Computed values

SevenNet-l3i5 (machine-learned potential) gives cubic MgO (magnesium oxide) (space group Pm-3n, No. 223) a formation energy from the elements of -2.57 eV/atom. Measurements on MgO (periclase, Fm-3m) find a formation enthalpy of -601.24 kJ/mol (298.15 K).
MS2 predicts that trigonal TaGeSi (space group P3_212, No. 153) (remark: doubtful: it includes the strain energy of another functional's geometry) has a formation energy from the elements of -0.33 eV/atom.
GGA-PBE predicts that Ga2AlAs3 (space group C222) has a formation energy from the elements of -0.39 eV/atom.
revPBE+D3 gives monoclinic Mg3Cd4HgSe8 (space group Pm, No. 6) a formation energy from the elements of -0.81 eV/atom.
MACE-MPA-0 (machine-learned potential) predicts that rhombohedral RuNbN2 (space group R-3m, No. 166) has a formation energy from the elements of -0.17 eV/atom.
r²SCAN gives InGa4AlP6 (space group P3m1) a formation energy from the elements of -0.50 eV/atom.
PET-OMat-S (machine-learned potential) predicts that orthorhombic MnFe2Pt2Pd7 (space group Pmm2, No. 25) has a formation energy from the elements of -0.18 eV/atom.
GGA-PBE gives brezinaite (Cr3S4) (remark: not the ground state) a formation energy from the elements of -0.67 eV/atom. Measurements on it find a formation enthalpy of -599.2 kJ/mol (brezinaite, 298.15 K).
DFT-LDA gives hexagonal AlSb (aluminum antimonide) (space group P-6m2, No. 187) a formation energy from the elements of 0.25 eV/atom. As measured, AlSb (zincblende, F-43m) has a formation enthalpy of -50.2 kJ/mol (300 K).
SevenNet-l3i5 (machine-learned potential) gives PbHfO3 (space group P4mm) a formation energy from the elements of -2.57 eV/atom.
r²SCAN+D4 predicts that orthorhombic Ag2InGaTe4 (space group Ama2, No. 40) (remark: doubtful: it includes the strain energy of another functional's geometry) has a formation energy from the elements of -0.26 eV/atom.
GGA-PBE predicts that fluorite-type LuH2 (space group Fm-3m) has a formation energy from the elements of -0.74 eV/atom. In experiments on LuH2 (Fm-3m), the formation enthalpy is -49.5 kcal/mol (from dissociation pressures).
DFT-LDA gives monoclinic Fe6ZnSi (space group P2/m, No. 10) a formation energy from the elements of -0.03 eV/atom.
rVV10 predicts that hexagonal TaWSe4 (space group P-6m2, No. 187) has a formation energy from the elements of -0.58 eV/atom.
PET-OMat-S (machine-learned potential) gives ZrNiGe2 (space group Pmc21) a formation energy from the elements of -0.34 eV/atom.
GGA-PBEsol gives B20 RuGe (space group P2_13, No. 198) a formation energy from the elements of -0.33 eV/atom.
PBE+U predicts that orthorhombic PbVB3O7 (space group Cmme, No. 67) has a formation energy from the elements of -2.59 eV/atom.
GGA-PBE predicts that tetragonal Ni2AlSb (space group P4mm, No. 99) has a formation energy from the elements of -0.21 eV/atom.
DFT-LDA gives orthorhombic Hf2GeO6 (space group Immm, No. 71) (remark: doubtful: it includes the strain energy of another functional's geometry) a formation energy from the elements of -2.97 eV/atom.
PET-MAD-S 1.6 (machine-learned potential) gives BAl3N4 (space group P3m1) a formation energy from the elements of -1.33 eV/atom.
GGA-PBE predicts that TiCuSb (space group P63/mmc) has a formation energy from the elements of -0.16 eV/atom.
rev-vdW-DF2 gives hexagonal MgGeN2 (magnesium germanium nitride) (space group P-6m2, No. 187) a formation energy from the elements of 0.53 eV/atom.
GGA-PBEsol predicts that orthorhombic Mn2FePdNi12 (space group Pmmm, No. 47) has a formation energy from the elements of -0.04 eV/atom.
PET-OMat-S (machine-learned potential) gives orthorhombic VTiSi2 (space group Pmmm, No. 47) a formation energy from the elements of -0.41 eV/atom.